NiTe₄O₁₂ [P1, #1] by r2SCAN+U → other spins edge below the valence band top 0.01 eV, other spins edge above the conduction band bottom 0.02 eV
La₇Pd₁₇P₁₂ [C2/m, #12] by r²SCAN → electrons per atom (filled shells, La 5d) 2.1, band centre from the Fermi level (filled shells, La 5d) -3.04 eV, electrons per atom (filled shells, La 4f) 0.2, band centre from the Fermi level (filled shells, La 4f) -2.28 eV, electrons per atom (filled shells, Pd 4d) 9.2, band centre from the Fermi level (filled shells, Pd 4d) -3.56 eV
Sr2CaMg [I4/mmm] by r²SCAN → volume 43.6 Å³ per atom
V3Mo3B4 [Amm2] by r²SCAN → elastic constant (C44) 226 GPa, elastic constant (C55) 224 GPa, elastic constant (C66) 228 GPa
C₆H₂₀N₂S₆ [P2/c, #13] by r2SCAN+rVV10 → formation energy -0.17 eV per atom
CsLaCuCl₆ [C2, #5] by r2SCAN+rVV10 shifted to the HSE06 gap → onset of direct absorption at 1 per μm 3.10 eV, computed onset above band gap 0.02 eV, onset of direct absorption at 10 per μm 4.01 eV, direct absorption at 589 nm 0.00 per μm, efficiency of an ideal solar cell 0.5 μm thick by direct absorption 1.3 %
GeAs₂Te₄ [R3̄m, #166] by r2SCAN+rVV10 → bulk modulus 40 GPa
AgPuF5 [C2/c] by r²SCAN → magnetisation 0.46 T
K₂TlUBr₈ [P2/m, #10] by r2SCAN+U shifted to the HSE06 gap → refractive index at 589 nm (at 29° from a) 1.79, refractive index at 589 nm (along b) 1.97, refractive index at 589 nm (at 33° from c) 2.08
SrBi₃ [Immm, #71] by r2SCAN+rVV10 → colour CIELAB (L*) 85, colour CIELAB (a*) 0.00, colour CIELAB (b*) 5, colour CIELAB (C*) 5
Ba₂Zn₄GaAl₃ [P4̄m2, #115] by r²SCAN → interband ε2 (0.5 eV) 35, interband ε2 (0.75 eV) 24, interband ε2 (1 eV) 22, interband ε2 (1.25 eV) 21, interband ε2 (1.5 eV) 19, interband ε2 (2 eV) 18
Na₃VSiO₄(BO₃) [P2₁/m, #11] by HSE → sizes of the largest moments within atomic spheres (V) 0.78 μB